Ag2WS4 in P-42m | r2SCAN+rVV10 | Ag 4d electron count per atom (filled states) 9.7 | occupied Ag 4d band centre relative to the VBM -4.12 eV | W 5d electron count per atom (filled states) 4.7 | S 3p electron count per atom (filled states) 4.5 | occupied S 3p band centre relative to the VBM -3.23 eV
trigonal Ga<sub>2</sub>Pd<sub>2</sub>MgBa in P-3m1, No. 164 | DFT-r2SCAN | Ba 5p electron count per atom (filled states) 5.9 | DOS-weighted average of E − E<sub>F</sub> over occupied Ba 5p states -13.76 eV | Pd 4d electron count per atom (filled states) 9.4 | DOS-weighted average of E − E<sub>F</sub> over occupied Pd 4d states -3.29 eV | Ga 4s electron count per atom (filled states) 1.5 | DOS-weighted average of E − E<sub>F</sub> over occupied Ga 4s states -6.13 eV
TaIrCuGa in F-43m | DFT-r2SCAN | Ta 5d electron count per atom (filled states) 4.0 | occupied Ta 5d band centre relative to the VBM -3.15 eV | Ir 5d electron count per atom (filled states) 7.9 | occupied Ir 5d band centre relative to the VBM -3.56 eV | Cu 3d electron count per atom (filled states) 9.7 | occupied Cu 3d band centre relative to the VBM -3.33 eV
tetragonal Ir<sub>3</sub>MnLa<sub>2</sub>Ge<sub>4</sub> in P-4m2, No. 115 | DFT-r2SCAN | La 5d electron count per atom (filled states) 2.2 | DOS-weighted average of E − E<sub>F</sub> over occupied La 5d states -2.72 eV | La 4f electron count per atom (filled states) 0.2 | DOS-weighted average of E − E<sub>F</sub> over occupied La 4f states -1.85 eV | Mn 3d electron count per atom (filled states) 5.5 | DOS-weighted average of E − E<sub>F</sub> over occupied Mn 3d states -3.04 eV
monoclinic V<sub>2</sub>CaO<sub>6</sub> in C2/m, No. 12 | DFT-r2SCAN | V 3d electron count per atom (filled states) 2.9 | occupied V 3d band centre relative to the VBM -2.93 eV | O 2p electron count per atom (filled states) 4.8 | occupied O 2p band centre relative to the VBM -1.91 eV
triclinic C<sub>16</sub>H<sub>15</sub>N<sub>3</sub>O<sub>2</sub>S in P-1, No. 2 | r2SCAN+rVV10 | N 2p electron count per atom (filled states) 3.1 | occupied N 2p band centre relative to the VBM -4.16 eV | S 3p electron count per atom (filled states) 1.7 | occupied S 3p band centre relative to the VBM -7.04 eV
tetragonal In<sub>3</sub>MnBr<sub>5</sub> in I4/mcm, No. 140 | r2SCAN+U+rVV10 | Mn 3d electron count per atom (filled states) 5.2 | occupied Mn 3d band centre relative to the VBM -4.37 eV | In 5s electron count per atom (filled states) 1.9 | occupied In 5s band centre relative to the VBM -2.91 eV | In 5p electron count per atom (filled states) 0.9 | Br 4p electron count per atom (filled states) 5.4
triclinic C<sub>28</sub>H<sub>28</sub>Cl<sub>6</sub>Fe<sub>2</sub>N<sub>4</sub>O<sub>2</sub>S<sub>2</sub> in P-1, No. 2 | r2SCAN+rVV10 | C 2p electron count per atom (filled states) 2.7 | occupied C 2p band centre relative to the VBM -5.59 eV | O 2p electron count per atom (filled states) 4.6 | occupied O 2p band centre relative to the VBM -4.34 eV | S 3p electron count per atom (filled states) 4.4 | occupied S 3p band centre relative to the VBM -1.78 eV
trigonal PuHgTlCl<sub>6</sub> in P-31c, No. 163 | r2SCAN+U | Tl 6s electron count per atom (filled states) 2.0 | occupied Tl 6s band centre relative to the VBM -3.61 eV | Tl 6p electron count per atom (filled states) 0.6 | Hg 5d electron count per atom (filled states) 10 | occupied Hg 5d band centre relative to the VBM -6.18 eV | Pu 6d electron count per atom (filled states) 1.7
Rh2NiGa in P4/mmm | DFT-r2SCAN | Ga 4p electron count per atom (filled states) 2.2 | DOS-weighted average of E − E<sub>F</sub> over occupied Ga 4p states -4.16 eV
orthorhombic Y<sub>3</sub>Sb<sub>2</sub>Se in Immm, No. 71 | r2SCAN+rVV10 | Y 4d electron count per atom (filled states) 2.0 | Sb 5s electron count per atom (filled states) 1.5 | DOS-weighted average of E − E<sub>F</sub> over occupied Sb 5s states -9.91 eV | Sb 5p electron count per atom (filled states) 3.9 | DOS-weighted average of E − E<sub>F</sub> over occupied Sb 5p states -2.98 eV | Se 4p electron count per atom (filled states) 4.7
intermetallic Au5ZnSn in P4/mmm | DFT-r2SCAN | Au 5d electron count per atom (filled states) 9.8 | DOS-weighted average of E − E<sub>F</sub> over occupied Au 5d states -4.45 eV | Zn 3d electron count per atom (filled states) 10 | DOS-weighted average of E − E<sub>F</sub> over occupied Zn 3d states -7.71 eV | Sn 5s electron count per atom (filled states) 1.7 | DOS-weighted average of E − E<sub>F</sub> over occupied Sn 5s states -7.24 eV
monoclinic W<sub>6</sub>BaO<sub>18</sub> in C2/m, No. 12 | r2SCAN+U | Ba 5p electron count per atom (filled states) 5.9 | DOS-weighted average of E − E<sub>F</sub> over occupied Ba 5p states -13.28 eV | W 5d electron count per atom (filled states) 3.1 | DOS-weighted average of E − E<sub>F</sub> over occupied W 5d states -6.50 eV | O 2p electron count per atom (filled states) 4.9 | DOS-weighted average of E − E<sub>F</sub> over occupied O 2p states -5.15 eV
tetragonal AlGa<sub>3</sub>Au<sub>4</sub>Y<sub>2</sub> in P-4m2, No. 115 | DFT-r2SCAN | Y 4d electron count per atom (filled states) 2.0 | DOS-weighted average of E − E<sub>F</sub> over occupied Y 4d states -2.37 eV | Au 5d electron count per atom (filled states) 9.5 | DOS-weighted average of E − E<sub>F</sub> over occupied Au 5d states -5.42 eV | Ga 4s electron count per atom (filled states) 1.2 | DOS-weighted average of E − E<sub>F</sub> over occupied Ga 4s states -6.99 eV
hexagonal Pb<sub>3</sub>RaO<sub>4</sub> in P-62c, No. 190 | DFT-r2SCAN | Pb 6s electron count per atom (filled states) 1.6 | occupied Pb 6s band centre relative to the VBM -5.92 eV | Pb 6p electron count per atom (filled states) 1.3 | occupied Pb 6p band centre relative to the VBM -2.20 eV | O 2p electron count per atom (filled states) 5.0 | occupied O 2p band centre relative to the VBM -1.88 eV
orthorhombic K<sub>2</sub>N<sub>3</sub> in Fdd2, No. 43 | r2SCAN+rVV10 | K 3p electron count per atom (filled states) 6.0 | DOS-weighted average of E − E<sub>F</sub> over occupied K 3p states -16.04 eV | N 2p electron count per atom (filled states) 3.3 | DOS-weighted average of E − E<sub>F</sub> over occupied N 2p states -7.50 eV
C9H12LiNO3 in P-1 | r2SCAN+rVV10 | C 2p electron count per atom (filled states) 2.8 | occupied C 2p band centre relative to the VBM -4.94 eV | O 2p electron count per atom (filled states) 4.7 | occupied O 2p band centre relative to the VBM -3.83 eV | N 2p electron count per atom (filled states) 3.3 | occupied N 2p band centre relative to the VBM -5.93 eV
K2NiVSe4 in Fddd | r2SCAN+rVV10 | Se 4p electron count per atom (filled states) 4.7 | occupied Se 4p band centre relative to the VBM -2.94 eV
monoclinic GaCs<sub>4</sub>Br<sub>7</sub> in C2, No. 5 | r2SCAN+rVV10 | Cs 5p electron count per atom (filled states) 6.0 | occupied Cs 5p band centre relative to the VBM -6.94 eV | Ga 4s electron count per atom (filled states) 1.0 | occupied Ga 4s band centre relative to the VBM -7.29 eV | Ga 4p electron count per atom (filled states) 1.6 | Br 4p electron count per atom (filled states) 5.6
monoclinic Sn<sub>5</sub>Ga<sub>2</sub>Ca<sub>4</sub> in P2/m, No. 10 | DFT-r2SCAN | Ga 4s electron count per atom (filled states) 1.2 | DOS-weighted average of E − E<sub>F</sub> over occupied Ga 4s states -7.00 eV | Ga 4p electron count per atom (filled states) 2.7 | DOS-weighted average of E − E<sub>F</sub> over occupied Ga 4p states -2.88 eV | Sn 5s electron count per atom (filled states) 1.5 | DOS-weighted average of E − E<sub>F</sub> over occupied Sn 5s states -7.25 eV
trigonal Ga<sub>6</sub>RuSr<sub>2</sub> in P-3m1, No. 164 | DFT-r2SCAN | Ru 4d electron count per atom (filled states) 7.6 | DOS-weighted average of E − E<sub>F</sub> over occupied Ru 4d states -1.95 eV | Ga 4s electron count per atom (filled states) 1.2 | DOS-weighted average of E − E<sub>F</sub> over occupied Ga 4s states -6.00 eV | Ga 4p electron count per atom (filled states) 2.2 | DOS-weighted average of E − E<sub>F</sub> over occupied Ga 4p states -2.87 eV
orthorhombic Zn<sub>3</sub>AuLa<sub>2</sub> in Fmmm, No. 69 | DFT-r2SCAN | Zn 3d electron count per atom (filled states) 9.9 | DOS-weighted average of E − E<sub>F</sub> over occupied Zn 3d states -7.36 eV
TlPb2YBr8 in P2/m | r2SCAN+rVV10 | Tl 6s electron count per atom (filled states) 2.0 | occupied Tl 6s band centre relative to the VBM -3.28 eV | Tl 6p electron count per atom (filled states) 0.8 | Pb 6s electron count per atom (filled states) 2.0 | occupied Pb 6s band centre relative to the VBM -6.83 eV | Pb 6p electron count per atom (filled states) 1.3
LaMgInTe3 in Cmcm | r2SCAN+rVV10 | La 5d electron count per atom (filled states) 1.9 | La 4f electron count per atom (filled states) 0.2 | occupied La 4f band centre relative to the VBM -1.28 eV | In 5s electron count per atom (filled states) 1.9 | occupied In 5s band centre relative to the VBM -3.27 eV | In 5p electron count per atom (filled states) 1.1
orthorhombic PuRb<sub>2</sub>Cl<sub>6</sub> in Cmc2<sub>1</sub>, No. 36 | r2SCAN+U | Rb 4p electron count per atom (filled states) 6.0 | occupied Rb 4p band centre relative to the VBM -9.02 eV | Pu 6d electron count per atom (filled states) 2.3 | Pu 5f electron count per atom (filled states) 4.8 | occupied Pu 5f band centre relative to the VBM -1.52 eV | Cl 3p electron count per atom (filled states) 5.4
tetragonal Ga<sub>5</sub>CuRh<sub>4</sub> in P4/mmm, No. 123 | DFT-r2SCAN | Rh 4d electron count per atom (filled states) 8.4 | DOS-weighted average of E − E<sub>F</sub> over occupied Rh 4d states -3.17 eV | Cu 3d electron count per atom (filled states) 9.7 | DOS-weighted average of E − E<sub>F</sub> over occupied Cu 3d states -3.90 eV | Ga 4s electron count per atom (filled states) 1.0 | DOS-weighted average of E − E<sub>F</sub> over occupied Ga 4s states -8.10 eV
cubic AlAgMgLa in F-43m, No. 216 | DFT-r2SCAN | La 5d electron count per atom (filled states) 2.8 | DOS-weighted average of E − E<sub>F</sub> over occupied La 5d states -2.13 eV | La 4f electron count per atom (filled states) 0.1 | DOS-weighted average of E − E<sub>F</sub> over occupied La 4f states -1.67 eV | Ag 4d electron count per atom (filled states) 9.8 | DOS-weighted average of E − E<sub>F</sub> over occupied Ag 4d states -5.06 eV
monoclinic NaSnAsO<sub>7</sub>C in P2<sub>1</sub>, No. 4 | DFT-r2SCAN | Sn 5s electron count per atom (filled states) 0.6 | occupied Sn 5s band centre relative to the VBM -7.50 eV | Sn 5p electron count per atom (filled states) 0.9 | occupied Sn 5p band centre relative to the VBM -5.11 eV | C 2p electron count per atom (filled states) 1.4 | occupied C 2p band centre relative to the VBM -5.32 eV
triclinic RhGe<sub>4</sub>P<sub>4</sub> in P1, No. 1 | DFT-r2SCAN | Rh 4d electron count per atom (filled states) 8.3 | DOS-weighted average of E − E<sub>F</sub> over occupied Rh 4d states -3.88 eV | Ge 4s electron count per atom (filled states) 1.4 | DOS-weighted average of E − E<sub>F</sub> over occupied Ge 4s states -9.84 eV | Ge 4p electron count per atom (filled states) 2.5 | DOS-weighted average of E − E<sub>F</sub> over occupied Ge 4p states -5.52 eV
hexagonal ReCs<sub>6</sub>P<sub>4</sub> in P6<sub>3</sub>mc, No. 186 | r2SCAN+rVV10 | Cs 5p electron count per atom (filled states) 5.9 | DOS-weighted average of E − E<sub>F</sub> over occupied Cs 5p states -10.54 eV | Re 5d electron count per atom (filled states) 5.8 | DOS-weighted average of E − E<sub>F</sub> over occupied Re 5d states -3.92 eV | P 3p electron count per atom (filled states) 4.2 | DOS-weighted average of E − E<sub>F</sub> over occupied P 3p states -2.64 eV
monoclinic AlPd<sub>8</sub>Te<sub>2</sub> in C2/m, No. 12 | DFT-r2SCAN | Te 5p electron count per atom (filled states) 4.0 | DOS-weighted average of E − E<sub>F</sub> over occupied Te 5p states -5.11 eV
orthorhombic C<sub>6</sub>H<sub>7</sub>ClO<sub>4</sub>S in P2<sub>1</sub>2<sub>1</sub>2<sub>1</sub>, No. 19 | r2SCAN+rVV10 | S 3p electron count per atom (filled states) 1.3 | occupied S 3p band centre relative to the VBM -7.30 eV | Cl 3p electron count per atom (filled states) 5.1 | occupied Cl 3p band centre relative to the VBM -2.69 eV